Formula; Symmetry; Case; Theory; Result
zirconium(IV) carbide (ZrC); Fm-3m; Na_i defect; r²SCAN; "partial charge on sodium from Bader analysis 0.70 e; atomic magnetic moment of sodium 0 Bohr magnetons; trace of the relaxation volume tensor 16.3 Å^3; shortest Na-C interatomic distance 2.16 Å; shortest Na-Zr interatomic distance 2.31 Å"
ZrB2; P6/mmm; interstitial Na; r²SCAN; "partial charge on sodium from Bader analysis 0.67 e; atomic magnetic moment of sodium 0 Bohr magnetons; trace of the relaxation volume tensor 16.5 Å^3; shortest Na-B interatomic distance 2.07 Å; shortest Na-Zr interatomic distance 2.15 Å"
wolfram (W); Pm-3n; Na diffusion via vacancies, substituting for W, as a complex with a vacant W site; r²SCAN; "Bader charge on Na in the most stable configuration 0.75 e; Na magnetic moment in the lowest-energy configuration 0 Bohr magnetons; relaxation volume in the lowest-energy state -4.0 Å^3; shortest Na-W distance in the lowest-energy state 2.69 Å"